Simulation summary

Formula	System	Method	Remark	Segregation energy from its most stable site in bulk Mo (negative if bound) (most stable site) [eV]
W at the Σ13 (510)[001] symmetric tilt grain boundary in bcc Mo	1.32 solute atoms per nm²	r²SCAN	this method missed its lab check; the solute's site lies off the boundary plane	0.03